First-principles data

- ScSbTe (Pnma), gap: HSE06, wavelength: 589, thickness: 500: an independent-particle absorption spectrum (r²SCAN, shifted to HSE06's gap) theoretical energy of the absorption threshold above the fundamental gap 0.57 eV, optical constant n at 589 nm 4.91, Δn at 589 nm 0.453